Computed values

The (110) surface plane of CoPd3 (space group P4/mmm, no. 123) (5.7 Å thin film) was studied in hybrid DFT (HSE06), where its calculated VBM–CBM gap equals 0.0 eV.

Within DFT (r2SCAN), the (10-11) surface plane of Ag7In6 (space group R-3m, no. 166) (9.6 Å thin film) is found to have a density of states within about 0.2 eV of the Fermi energy of 0.308 states/eV per atom.

A Cl-for-Se substitution (Cl_Se) (next to 1 Cd and 3 Mg) in ordered Mg0.4Cd0.6S0.2Se0.8 (space group Imm2, no. 44) (1/12 substitution) was studied in hybrid DFT (HSE06), where its calculated largest spacing between adjacent energy levels near the Fermi level equals 1.993 eV and its calculated ε(lowest unoccupied) − ε(highest occupied) equals 0.000 eV.

Mo2RhNi (space group P4/mmm, no. 123) was studied in hybrid DFT (HSE06), where its calculated VBM–CBM gap equals 0.0 eV.

AgBiSb2Te4 (space group I4/mmm, no. 139) was studied in MACE-MPA-0 (machine-learned potential), where its Hill shear modulus equals 16.89 GPa, its Young's modulus (Voigt–Reuss–Hill average) equals 44.70 GPa, its elastic stiffness constant C11 equals 96.93 GPa, its elastic stiffness constant C12 equals 18.47 GPa, its elastic stiffness constant C13 equals 14.58 GPa and its elastic stiffness constant C33 equals 90.00 GPa.

Within DFT (r2SCAN), Y8Nb4Ir16GaSi11 (space group Imm2, no. 44) is found to have a density of states within about 0.4 eV of the Fermi energy of 0.544 states/eV per atom.

An Al-for-Pb substitution (Al_Pb) (3-fold site) in red lead (Pb3O4) (1/12 substitution) was studied in r2SCAN+rVV10, where its substitution energy equals -3.1 eV.

A neutral Y interstitial in Y3Pd2 (space group P4/mbm) (30-atom cell) was studied in DFT-PBEsol (remark: doubtful: a label or description may not fit the structure that was computed), where its density of states within about 0.4 eV of the Fermi energy equals 0.945 states/eV per atom.

Within DFT (r2SCAN), the (11-20) surface plane of YAuSi (space group P-6m2, no. 187) (10.7 Å thin film) is found to have a specific surface energy of 1.5 J/m².

Ti3Zn2N (space group P4132, no. 213) was studied in DFT (r2SCAN), where its V/N equals 13 Å3/atom.

Within MACE-MPA-0+D3(BJ) (machine-learned potential), In5AsSb4 (space group I-4) is found to have a Hill shear modulus of 17.07 GPa, a Young's modulus (Voigt–Reuss–Hill average) of 45.55 GPa, an elastic stiffness constant C11 of 64.32 GPa, an elastic stiffness constant C12 of 33.83 GPa, an elastic stiffness constant C13 of 39.84 GPa and an elastic stiffness constant C33 of 57.65 GPa.

A neutral Y vacancy in Y2Ir4GaGe3 (space group P-4m2) (30-atom cell, from the pure elements) was studied in SevenNet-l3i5 (machine-learned potential), where its E_form equals 3.8 eV.

TaZn8 (space group I4/mmm, no. 139) was studied in r2SCAN+SOC, where its density of states within about 0.2 eV of the Fermi energy equals 0.381 states/eV per atom.

The (101) surface plane of TaMn5Al4 (space group P4/mmm, no. 123) (11.7 Å thin film) was studied in MACE-MPA-0 (machine-learned potential), where its specific surface energy equals 2.3 J/m².

Within DFT (r2SCAN), a Br-for-S substitution (Br_S) (site 1 of 3) in Ti4PdS8 (space group C2/m, no. 12) (1/16 substitution) is found to have a unit cell dimension a of 11.95 angstrom, a unit-cell edge length b of 6.868 angstrom, a lattice parameter c of 8.614 angstrom, a mean distance between the dopant and its 4 nearest neighbours of 2.731 angstrom and a volume change per atom of 2.066 %.

A (001) thin film of Zr3Au2Zn4 (approximately 14 Å in thickness, {10-11}-oriented with respect to the parent hexagonal axes) was studied in DFT-PBEsol, where its workfunction equals 4.3 eV.

Within DFT-PBEsol, Mn5Rh (space group P-62m, no. 189) is found to have a density of states within about 0.2 eV of the Fermi energy of 1.240 states/eV per atom, a Hill shear modulus of 150.7 GPa, a Young's modulus (Voigt–Reuss–Hill average) of 389.1 GPa, an elastic stiffness constant C11 of 496.3 GPa, an elastic stiffness constant C12 of 241.9 GPa and an elastic stiffness constant C13 of 182.1 GPa.

Within DFT (r2SCAN), the (100) surface of AuTlS2 (space group P4/mbm) (7.4 Å film) is found to have a conduction band minimum below the vacuum level of 4.9 eV.

Within DFT (r2SCAN), a neutral vacant Ti site (Va_Ti) (next to 12 Co, 3 Nb and 1 Ti) in Ti3NbCo8 (space group Cm, no. 8) (periodic cell with 36 atoms) (remark: doubtful: the result may have an error that comes from the set-up or the analysis) is found to have an average outward displacement of the defect's nearest neighbors of -0.040 angstrom.

Within DFT-PBEsol, a neutral Hf antisite on the Cu site (Hf_Cu) in HfCu4Zn (space group F-43m, no. 216) (periodic cell with 24 atoms) is found to have a density of states within about 0.4 eV of the Fermi energy of 0.437 states/eV per atom.

The (010) surface plane of AgTlS (space group Pnma, no. 62) (4.3 Å thin film) was studied in hybrid DFT (HSE06), where its conduction band minimum below the vacuum level equals 2.2 eV.

Within hybrid DFT (HSE06), a Cl-for-S substitution (Cl_S) (site 5 of 5) in Mg2Pb5S5Se2 (space group Cm, no. 8) (1/15 substitution) (remark: doubtful: it includes the strain energy of another functional's geometry) is found to have a substitution energy of -0.2 eV.

Zr2GaN (space group R3m) was studied in DFT-PBEsol, where its compression modulus equals 154 GPa.

A Ge-for-Al substitution (Ge_Al) (8-fold site) in HfNi4Al3 (space group R-3m, no. 166) (1/12 substitution) was studied in DFT (r2SCAN), where its density of states within about 0.4 eV of the Fermi energy equals 0.519 states/eV per atom.

Within DFT-PBEsol, the (110) surface of LaCoPdP2 (space group P4/nmm) (6.2 Å film) is found to have a specific surface energy of 1.5 J/m².

Within r2SCAN+D4, NaLiO2 (space group P63/mmc) is found to have a V/N of 10 Å3/atom.

Within DFT-PBEsol, the (110) surface plane of La3RhSe2 (space group I4/mmm, no. 139) (12.1 Å thin film) is found to have a workfunction of 2.8 eV.

Within DFT (r2SCAN), Nb6Fe7 (space group R-3m, no. 166) is found to have a density of states within about 0.4 eV of the Fermi energy of 0.913 states/eV per atom, a spin polarization around the Fermi energy of 10.81 % and a maximum atom-resolved spin moment of 2.725 Bohr magnetons.

Within PET-MAD-S 1.6 (machine-learned potential), Cs2KIrF6 (space group Fm-3m) is found to have a Hill shear modulus of 20.24 GPa, a Young's modulus (Voigt–Reuss–Hill average) of 51.44 GPa, an elastic stiffness constant C11 of 83.27 GPa, an elastic stiffness constant C12 of 14.51 GPa, an elastic stiffness constant C44 of 13.98 GPa and a polycrystalline Poisson's ratio ν (Hill average) of 0.271.

The (010) surface plane of Ga2Ti2O7 (space group P21/c, no. 14) (14.7 Å thin film) was studied in r2SCAN+D3(BJ)-ATM, where its conduction band minimum below the vacuum level equals 4.1 eV.

Within r2SCAN+SOC, Nb8V2Mo (space group C2/m) is found to have a density of states within about 0.4 eV of the Fermi energy of 1.249 states/eV per atom.

Within hybrid DFT (HSE06), Ge5Si2 (space group R3m, no. 160) is found to have a calculated largest spacing between adjacent energy levels near the Fermi level of 0.972 eV and a calculated ε(lowest unoccupied) − ε(highest occupied) of 0.972 eV.